Simulation summary

rVV10 run on Ag2WS4 in I-42m, +3% uniaxial strain along [100] finished: computed smallest direct gap = 1.559 eV
HSE06 run on orthorhombic intermetallic W5Cu in Cmmm, #65 finished: N(E) within ~0.4 eV of EF = 0.555 states/eV per atom